Simulation summary

We ran r2SCAN+rVV10 with HSE06 band edges on Ti on Ge's site in α-GeSe [Pnma] (in the growth that favours it most, with chemical potentials relative to the elements of -3.03 eV for Ti and 0 eV for Ge) (remark: the defect may not keep this charge in a larger cell; not checked against measurements) and found that its formation energy with Fermi level at valence band top (charge -3) is 6.34 eV.
When interstitial N in α-quartz SiO2 [P3221] (charge -2, spin 1/2, about C1 symmetry, nucleus: O with 2 Si at 1.58 to 1.74 Å, 2.57 Å from the atom with the most spin) is calculated with r2SCAN on HSE06 geometries (remark: this charge is never the stable one; in a test radical the isotropic part was over 25% off the all-electron value), the isotropic ¹⁷O hyperfine coupling a is 2.19 MHz and the axial ¹⁷O hyperfine coupling b (A∥ = a + 2b) is -1.52 MHz.
When a C atom (bonded to H and 2 N; C-N 1.32 to 1.34 Å) of intact adsorbed 1,2,4-triazole on bare TiN(100) (coverage 0.86 per nm²) is calculated with RPBE ΔSCF on r2SCAN+rVV10 geometries (remark: its lab check passed, but had no case like this; a charge-transfer final state, so the main line may lie higher), the core-level C 1s binding energy (from the Fermi level, calibrated to one measured line) is 286.60 eV.
When an In atom (bonded to 6 O; 3.90 Å from the defect) at interstitial H (charge -1; as H on metal; nearest metals Ga at 1.5 Å, Ga at 3.0 Å, In at 3.0 Å, Ga at 3.1 Å and Ga at 3.2 Å) in amorphous In-Ga oxide (In:Ga = 3:1) is calculated with r2SCAN (remark: such values missed their lab check, which had only other elements; a learned potential made the glass; usually not the lowest form at this charge), the quadrupole coupling C_Q of ¹¹⁵In is 124 MHz and the field-gradient asymmetry η is 0.83.
We ran RPBE on a three-coordinated Si dangling-bond site (all three neighbours Si) near the interface of HfO$_{2}$/SiO$_{2}$ on a Si(001) substrate (0.6 Å into the Si from interface 4, the lower (001) face of Si against SiO2, total charge 0, reaction: Si• + H2 → Si-H + H) (remark: one path at one site in one model; the released atom ends up bonded, not free; an end point may not be fully relaxed; more than one step, with one saddle converged; the same calculation in HSE06 missed its lab check) and found that its energy of the transition state relative to the neutral dangling bond alone and H2 in the gas is 1.67 eV.
We ran PBE0-D3(BJ)//ωB97X-D3(BJ) on the gas-phase DEA reaction AlCl2(NC4H8) + e⁻ → AlCl(NC4H8) + Cl⁻ (ligand: pyrrolidino) (remark: not checked against measurements) and found that its thermochemical threshold energy at 0 K is 1.45 eV.
We ran r2SCAN with HSE06 band edges on vanadium on the Si site in beta-silicon nitride (remark: this method missed its lab check) and found that its highest stable charge is 1 e and its lowest stable charge is -2 e.
We ran rev-vdW-DF2 on Ti in place of one Al atom in the top plane of the Al/Ir-terminated IrAl(110) surface (remark: this method missed its lab check on pure metals) and found that its substitution energy (Ti taken from solid Ti, Al returned to solid Al) is 0.05 eV and its segregation energy (from the like site 4.4 Å deep, negative if this site is favored) is 0.10 eV.
When the C11b MoSi$_{2}$ grain boundary (asymmetric, 45°, planes ($\bar{3}$ 0 $\bar{1}$)/(5 $\bar{3}$ 4)) is calculated with PBEsol + Landauer transport (remark: the same calculation in r2SCAN missed its lab check on pure metals' clean boundaries; sensitive to the cell, as the crystal has few channels; a form of nearly equal energy has another resistance), the specific resistance is 27.1 fΩ m², the mean electron reflection probability (incident from the (-3 0 -1) grain) is 77.1 %, the mean electron reflection probability (incident from the (5 -3 4) grain) is 78.4 % and the Landauer conductance per area is 0.02871 ×10¹⁵ S/m².
We ran a collision-limit estimate on r2SCAN-D4//PBE0-D3(BJ) on the gas-phase reaction Ru(EtCp)Me(CO)2 → Ru(EtCp)(CO)2 + Me (remark: not checked against measurements) and found that its log10 of an upper bound on the high-pressure rate constant in s⁻¹ (200 °C) is -5.0, its log10 of an upper bound on the high-pressure rate constant in s⁻¹ (300 °C) is -0.9 and its log10 of an upper bound on the high-pressure rate constant in s⁻¹ (400 °C) is 2.0.
We ran optB88-vdW//rev-vdW-DF2 on a (10$\bar{1}$1)-oriented trigonal Al$_{3}$Ni$_{2}$ surface [P$\bar{3}$m1, trigonal] (outer planes as cut: Ni/Ni/Al/Al2 at depths of 0.0/0.1/1.4/1.5 Å, axes: 4.0 × 4.0 × 4.9 Å) (remark: not checked against measurements) and found that its work function is 4.7 eV.
We ran ωB97M-V/SMD//B3LYP-D4 on the aqueous-phase hydrolysis of the Si-N linkage by H$_{3}$O⁺ in the Si(CH$_{3}$)$_{3}$-NHSiH$_{3}$ cluster representing SiCN (3 additional explicit water molecules, 1 M etchant, associative mechanism) (remark: this method missed its lab check; in ωB97M-V/SMD it lies below a neighboring minimum, so is no barrier from that side) and found that its Gibbs energy of the second transition state relative to the separated reactants (Si-N breaks, 25 °C) is 28.0 kJ/mol.
When an O atom (in C2CoNO3; bonded to N) of reacted Co(CO)3(NO) (split into C2CoNO3 (on Al and Ru) and CO (on Ru)) on bare RuAl(110) surface (1.00 nm⁻² coverage) is calculated with r2SCAN ΔSCF on r2SCAN+rVV10 geometries (remark: not checked against measurements; other products may be lower), the core-level O 1s binding-energy shift (relative to O bonded to N in gaseous Co(CO)3(NO), after adding the adsorbate-free surface's work function) is -4.50 eV, the initial-state part of the O 1s shift (relative to O bonded to N in gaseous Co(CO)3(NO), after adding the adsorbate-free surface's work function) is -1.55 eV and the final-state (screening) part of the O 1s shift (relative to O bonded to N in gaseous Co(CO)3(NO), after adding the adsorbate-free surface's work function) is -2.95 eV.
We ran transition-state theory on HSE06-D3(BJ)//r2SCAN+rVV10 on the reaction Si-H* + SiH2Cl2 → Si-Cl* + SiH3Cl on H-terminated Si$_{0.5}$Ge$_{0.5}$(100)-(2×1) (one H per dimer atom) (1.22 nm² surface unit cell, gas-phase pressure of 10 Pa) (remark: r2SCAN+rVV10 missed its lab check on sticking probabilities; one random arrangement of the alloy; with estimated vibrations) and found that its log10 of the rate constant of the reaction from the adsorbed state in s⁻¹ (250 °C) is -1.6.
We ran HSE06 on r2SCAN geometries on an H atom (neighbours In at 1.87 Å (which has 5 O), In at 1.92 Å (4 O); nearest O at 2.61 and 2.65 Å) at interstitial H (charge -1; as H on metal; nearest metals In at 1.9 Å, In at 1.9 Å, Zn at 2.8 Å, Zn at 2.9 Å and In at 3.1 Å) in amorphous In-Zn oxide (In:Zn = 5:1) (remark: such values missed their lab check, which had only other elements; a learned potential made the glass; usually not the lowest form at this charge; includes a lasting rearrangement of the glass) and found that its quadrupole coupling C_Q of ²H is 0.074 MHz and its field-gradient asymmetry η is 0.03.
We ran HSE06 on r2SCAN geometries on a Zn atom (bonded to 4 O; 3.98 Å from the defect) at an O vacancy holding one H (charge +1; as H on metal; the missing O was bonded to 1 In, 1 Ga and 1 Zn; nearest metals Ga at 1.6 Å, Zn at 2.0 Å, In at 2.4 Å, Zn at 3.5 Å and Zn at 3.7 Å) in non-crystalline In–Ga–Zn oxide with [In]:[Ga]:[Zn] = 2:1:2 (remark: such values missed their lab check; a learned potential made the glass) and found that its quadrupole coupling C_Q of ⁶⁷Zn is -23.2 MHz.
When the gas-phase reaction ZrCl3(NH2) → ZrCl3 + NH2 is calculated with ωB97M-V//PBE0-D3(BJ) (remark: not checked against measurements), the bond dissociation enthalpy at 298 K is 414.5 kJ/mol, the Gibbs energy of reaction at 298 K and 1 bar is 374 kJ/mol, the Gibbs energy of reaction at 500 K and 1 bar is 346 kJ/mol and the Gibbs energy of reaction at 700 K and 1 bar is 320 kJ/mol.
We ran r2SCAN-D4//ωB97X-D3(BJ) on the gas-phase dissociative ionization e⁻ + BH2(OiPr) → BH2⁺ + OiPr + 2 e⁻ (remark: not checked against measurements) and found that its thermochemical threshold energy at 0 K is 14.30 eV.
We ran HSE06+rVV10 on r2SCAN+rVV10 geometries on 1T-PtS$_{2}$ monolayer, free-standing, with adjacent upper-face and lower-face S vacancies at minimum separation and one Co atom (remark: not checked against measurements; the saddle is unconfirmed; the empty opening is metastable; assumes that the spin changes freely; leaving the opening costs more) and found that its barrier to pass through the sheet from where it lands is 0.70 eV.
When an ordered monolayer of the thiol C12H26S (R-SH → RS* + ½ H2, R = dodecyl) on unmodified molybdenum (110) (packing density 3.58 molecules/nm², 1 per supercell) is calculated with optB88-vdW on rev-vdW-DF2 geometries (remark: not checked against measurements), the reaction energy per molecule (from the uncoated surface and the gas, negative if favourable) is -3.78 eV.
We ran scalar-relativistic ωB97M-V on an isolated pair of neutral Al and Ge atoms (lowest electronic state found, head-on collision, by centre-of-mass energy) (remark: not checked against measurements) and found that its distance of closest approach (at 1 eV) is 1.814 Å, its distance of closest approach (at 3 eV) is 1.695 Å, its distance of closest approach (at 10 eV) is 1.470 Å, its distance of closest approach (at 30 eV) is 1.200 Å, its distance of closest approach (at 100 eV) is 0.905 Å and its distance of closest approach (at 300 eV) is 0.688 Å.
When a Ge$_{\mathrm{N}}$ center in 2H-aluminum nitride (spin magnetic moments of 1 and 0 μB in charge states 0 and -1, respectively) is calculated with r2SCAN (remark: such values missed their lab check), the emission width at 0 K (electron capture at charge 0) is 0.49 eV and the emission width at 0 K (hole capture at charge -1) is 0.47 eV.
When the aqueous cleavage of the Ge-Ge bond of Ge(GeH3)(OH)2-GeH3 (a cluster model of germanium) by water (3 further explicit waters, in pure water, associative path) is calculated with PBE0-D3(BJ)/SMD//B3LYP-D4 (remark: this method missed its lab check; in ωB97M-V/SMD it lies below a neighboring minimum, so is no barrier from that side), the Gibbs energy of the first transition state relative to the separated reactants (Ge-O forms and H transfer, 25 °C) is 94.5 kJ/mol and the Gibbs energy of the third transition state relative to the separated reactants (2 H transfers, 25 °C) is 123.1 kJ/mol.
When an O atom (bonded to 1 Ga and 3 Zn at 1.86 to 2.07 Å) in reduced-density amorphous InGaZnO$_{4}$ (ρ = 4.75 g cm⁻³) (no defects, quench #4) is calculated with r2SCAN (remark: such values missed their lab check; a learned potential made the glass), the quadrupole coupling C_Q of ¹⁷O is -1.52 MHz and the field-gradient asymmetry η is 0.64.